Computed values

Crystal & System & Functional & Remark & Decadic logarithm of the maximum total rate coefficient for single-step unimolecular decomposition in s⁻¹ at 100 °C & Decadic logarithm of the maximum total rate coefficient for single-step unimolecular decomposition in s⁻¹ at 200 °C & Decadic logarithm of the maximum total rate coefficient for single-step unimolecular decomposition in s⁻¹ at 300 °C & Decadic logarithm of the maximum total rate coefficient for single-step unimolecular decomposition in s⁻¹ at 400 °C & Lower bound on the temperature at which the total one-step unimolecular decomposition rate reaches 0.01 s⁻¹ [°C] \\
\hline
gaseous HfI4 & N$_2$ bath gas at 100 Pa, reactant at 10 Pa & unimolecular rate theory on ωB97M-V//PBE0-D3(BJ) & this method missed its lab check on main-group rates & -29.7 & -20.1 & -14.1 & -10.0 & 785 \\